When Ba5 P9 in Fdd2 is calculated with r²SCAN+rVV10, the DOS at EF is 0.20 per eV per atom. We ran r²SCAN on F6 Li1 Pd1 Rb1 in P312 and found that its basal-plane hole effective mass is 17 mₑ and its mh* along c is 29 mₑ. When Au5 Ge2 Sb2 in C2/m is calculated with r²SCAN, the occupation n_5d per Au atom is 9.6, the DOS-weighted average of E − EF over occupied Au 5d states is -4.85 eV, the occupation n_4s per Ge atom is 1.7, the DOS-weighted average of E − EF over occupied Ge 4s states is -8.47 eV, the occupation n_4p per Ge atom is 2.7 and the DOS-weighted average of E − EF over occupied Ge 4p states is -3.75 eV. We ran r²SCAN+rVV10 on As4 I1 K1 O6 in P6/mmm and found that its zz component of the K electric-field-gradient tensor in its principal axis system is 1.54 ×10²¹ V/m², its electric field gradient asymmetry η at the potassium nucleus is 0.00, its abs(CQ) for K is 2.24 MHz, its highest K NQR frequency is 1.12 MHz, its zz component of the As electric-field-gradient tensor in its principal axis system is -24.4 ×10²¹ V/m² and its electric field gradient asymmetry η at the arsenic nucleus is 0.00.